Simulation summary

r2SCAN+rVV10 with HSE06 band edges predicts that a Pt(001)/corundum-structured Al2O3(01−12) stack has an E_c − E_F at the interface of 4.65 eV.
r2SCAN with HSE06 band edges predicts that TaSi2/CdSe(000-1) (remark: this method failed a lab check: a barrier's change between two contacts on one III–V crystal; this method failed a lab check: a barrier's change between two nitrides or other such compounds on Si or Ge) has an E_c − E_F at the interface of -0.113 eV and an E_F − E_v at the interface of 1.53 eV.
r2SCAN+rVV10 with HSE06 band edges predicts that Nb3Al2C(110) on a MnF2(110) substrate (remark: this method failed a lab check: a barrier's change between two metals on one substrate) has an E_c − E_F at the interface of 1.68 eV and an E_F − E_v at the interface of 3.14 eV.
r2SCAN with hybrid band edges gives a Si0.8B0.2O1.9/GaN gate stack (remark: a learned potential made the glass; this method failed a lab check: barrier for electrons) a conduction band offset ΔE_c (positive if lower in the semiconductor) of 4.21 eV.
r2SCAN+rVV10 with HSE06 band edges gives a Cu(001)/CuAlO2(01−12) stack an E_c − E_F at the interface of 1.73 eV.
r2SCAN+rVV10 with HSE06 band edges predicts that Pt2Ge3(100) on an AlN(10-10) substrate (remark: this method failed a lab check: a barrier's change between two metals on one substrate) has an E_c − E_F at the interface of 3.12 eV and an E_F − E_v at the interface of 2.52 eV.
r2SCAN with HSE06 band edges gives Pd2Si/ZnS(001) (remark: this method failed a lab check: a barrier's change between two contacts on one III–V crystal; this method failed a lab check: a barrier's change between two nitrides or other such compounds on Si or Ge) an E_c − E_F at the interface of 1.83 eV and an E_F − E_v at the interface of 1.53 eV.
r2SCAN+rVV10 with HSE06 band edges predicts that Cmcm TiSi2(010) on Pm-3m KZnF3(100) (remark: this method failed a lab check: a barrier's change between two metals on one substrate) has an E_c − E_F at the interface of 1.70 eV and an E_F − E_v at the interface of 4.68 eV.